First-principles data

gaseous Zr(NMe2)3(SMe), name: tris(dimethylamido)(methanethiolato)zirconium by ωB97M-V without VV10//ωB97X-D3(BJ) → dipole moment 2.56 D
pristine TiN(100), surface Ti atom (bonded to H and 5 N; 0.1 Å above the adsorbate-free surface's top heavy atom) beside the adsorbed product of the step H2S → SH* + H* (H2S dissociates at a bond to H), θ = 0.86 nm⁻² by r2SCAN ΔSCF on r2SCAN+rVV10 geometries (remark: its lab check passed, but had no case like this; its calibration, in a metal, may not carry over; the product may have lower forms) → core-level Ti 2p3/2 binding energy (from the Fermi level, calibrated to one measured line) 455.02 eV